Computed values

Within HISS, Hf5Al (space group Cmmm) is found to have a calculated bandgap of 0.0 eV.
TaV<sub>3</sub>N<sub>4</sub> (space group Cmm2, orthorhombic) (on the lattice of TaNb3N4) was studied in HSE06 hybrid DFT, where its calculated bandgap equals 0.0 eV.